DFT results

## AgGaSiSe4 in I-4, Ag on Ga's site
r²SCAN+rVV10 with HSE06 band edges results
remark: further charges may be stable
zero-phonon line for electron capture in charge state -1: 1.38 eV
E<sub>rel</sub> (e⁻ capture at q = -1): 0.11 eV
peak photon energy emitted if electron capture by the -1 charge state is radiative: 1.27 eV
emission FWHM at 300 K for electron capture in charge state -1: 0.17 eV

## tetragonal BeZnGe<sub>2</sub>N<sub>4</sub> in I-4, zinc vacancy
HSE06 results
trap level E<sub>t</sub> − E<sub>v</sub> (4+/3+): 0.04 eV
trap depth E<sub>c</sub> − E<sub>t</sub> (4+/3+): 3.79 eV
trap level E<sub>t</sub> − E<sub>v</sub> (3+/2+): 0.10 eV
trap depth E<sub>c</sub> − E<sub>t</sub> (3+/2+): 3.72 eV
trap level E<sub>t</sub> − E<sub>v</sub> (2+/0): 0.52 eV
trap depth E<sub>c</sub> − E<sub>t</sub> (2+/0): 3.31 eV

## tetragonal CdHg<sub>4</sub>TeSe<sub>4</sub>(1110) slab in I-4m2, terminated by CdHg4TeSe4 over CdHg4TeSe4
r²SCAN+rVV10 results
outward relaxation of surface Te atoms relative to the slab center: 0.47 Å
outward relaxation of surface Cd atoms relative to the slab center: -0.68 Å

## RbTmP4O12 in P21/c, O vacancy, site 4e at 0.16 0.71 0.1, in the growth that favours it most
r²SCAN with HSE06 band edges results
defect formation energy ΔH<sub>D</sub>,q (q = +2, E<sub>F</sub> = E<sub>V</sub>): -2.58 eV
defect formation energy ΔH<sub>D</sub>,q (q = +1, E<sub>F</sub> = E<sub>V</sub>): -0.86 eV
defect formation energy ΔH<sub>D</sub>,q (q = 0, E<sub>F</sub> = E<sub>V</sub>): 1.21 eV
defect formation energy ΔH<sub>D</sub>,q (q = -1, E<sub>F</sub> = E<sub>V</sub>): 7.56 eV
defect formation energy ΔH<sub>D</sub>,q (q = -2, E<sub>F</sub> = E<sub>V</sub>): 14.20 eV